First-principles data

1. InZnPtTi [F-43m], same cell size and shape as TiNiZnIn: BEEF-vdW ⟨vF⟩ 3.481 10⁵ m/s
2. BiPb₂Sr [P4/mmm], (110) biaxial strain, ε = +0.8%: vdW-DF-C09 ⟨vF⟩ 6.347 10⁵ m/s, strain energy per atom 1.027 meV/atom, avg. in-plane stress (+ = tension) 0.635 GPa
3. AlZnAgSc [F-43m], (001) biaxial strain, ε = +2%: r²SCAN ⟨vF⟩ 8.135 10⁵ m/s, strain energy per atom 3.098 meV/atom, avg. in-plane stress (+ = tension) 1.818 GPa
4. InAuMg₂ [Fm-3m]: HSEsol+SOC (remark: doubtful) ⟨vF⟩ 14.58 10⁵ m/s
5. Ag₂InAu [P4/mmm]: N12 (remark: doubtful) ⟨vF⟩ 9.932 10⁵ m/s
6. InPtY₂ [P4/mmm]: BEEF-vdW (remark: doubtful) ⟨vF⟩ 3.700 10⁵ m/s
7. CuAuZr₂ [P4/mmm]: r²SCAN ⟨vF⟩ 2.615 10⁵ m/s, unscreened plasma energy averaged over polarisation directions 4.035 eV, free-carrier plasma energy in the ab plane 3.866 eV, c-axis Drude plasma frequency 4.355 eV, (ρλ)_avg over directions 11.58 10⁻¹⁶ Ω m², basal-plane ρλ 13.50 10⁻¹⁶ Ω m²
8. Au₃Ge [Pm-3m]: r²SCAN (remark: doubtful) ⟨vF⟩ 9.846 10⁵ m/s
9. Cu2GaSi [P4/mmm], on the lattice of Ni2GaSi: SCAN+rVV10 (remark: doubtful) ⟨vF⟩ 8.905 10⁵ m/s
10. WMoIrAl [Pmmm]: TM (remark: doubtful) ⟨vF⟩ 3.636 10⁵ m/s
11. Heusler AlPd₂Zr, (001) biaxial strain, ε = +1%: HSE06 ⟨vF⟩ 4.918 10⁵ m/s, strain energy per atom 1.211 meV/atom, avg. in-plane stress (+ = tension) 0.992 GPa
12. InY₂S [R-3m], same cell size and shape as Sc₂InS: r²SCAN (remark: doubtful) ⟨vF⟩ 4.876 10⁵ m/s
13. AuCu [Pm-3m]: HSE12s (remark: doubtful) ⟨vF⟩ 15.56 10⁵ m/s
14. TiSi [P4/mmm], same cell size and shape as TiAl: OFR2 (remark: doubtful) ⟨vF⟩ 4.245 10⁵ m/s
15. AgPtCd₂ [P4/mmm]: HISS+SOC (remark: doubtful) ⟨vF⟩ 12.22 10⁵ m/s
16. La₃Ge [Pm-3m], same cell size and shape as La₃Sn: AM05 (remark: doubtful) ⟨vF⟩ 3.344 10⁵ m/s
17. VCuRh₂ [Fm-3m]: r²SCAN ⟨vF⟩ 2.867 10⁵ m/s
18. WRuNi2 [P4/mmm]: HISS (remark: doubtful) ⟨vF⟩ 3.397 10⁵ m/s
19. ScHfCuZn [P4mm]: HSE06 (remark: doubtful) ⟨vF⟩ 3.944 10⁵ m/s
20. PdCuSi2 [P4/mmm]: HSE06 (remark: doubtful) ⟨vF⟩ 9.236 10⁵ m/s
21. SnTi₃ [Pm-3m], uniaxial strain ε = +0.5% along [111]: WC (remark: doubtful) ⟨vF⟩ 1.837 10⁵ m/s
22. Sn₂AsTe [R-3m]: PBEsol (remark: doubtful) ⟨vF⟩ 7.049 10⁵ m/s
23. GaNb [Cmcm], (010) biaxial strain, ε = -1%: HSE06 ⟨vF⟩ 4.860 10⁵ m/s, strain energy per atom 3.530 meV/atom, avg. in-plane stress (+ = tension) -3.456 GPa
24. CuAuSr₂ [R3m]: rSCAN (remark: doubtful) ⟨vF⟩ 4.787 10⁵ m/s
25. CuP [Cmcm], same cell size and shape as RuP: HSE06 (remark: doubtful) ⟨vF⟩ 7.861 10⁵ m/s
26. CuIrBa₂ [R3m], (0001) biaxial strain, ε = -0.75%: r²SCAN (remark: doubtful) ⟨vF⟩ 2.728 10⁵ m/s
27. MoRu [P21/m]: HSE12s+SOC (remark: doubtful) ⟨vF⟩ 4.922 10⁵ m/s
28. GeCu [P6₃/mmc]: r²SCAN (remark: doubtful) ⟨vF⟩ 10.51 10⁵ m/s
29. RhPtZnSn [Pmmm]: PBEsol (remark: doubtful) ⟨vF⟩ 8.476 10⁵ m/s
30. PbSnIn₂ [I-4m2], uniaxial strain ∥ [010]: +2%, transverse dimensions constant: PBEsol+D3(BJ) (remark: doubtful) ⟨vF⟩ 9.569 10⁵ m/s
31. CdAgCa₂ [P4/mmm]: HSE06 (remark: doubtful) ⟨vF⟩ 6.645 10⁵ m/s
32. PtCuScMg [P4mm]: HSE06 (remark: doubtful) ⟨vF⟩ 6.486 10⁵ m/s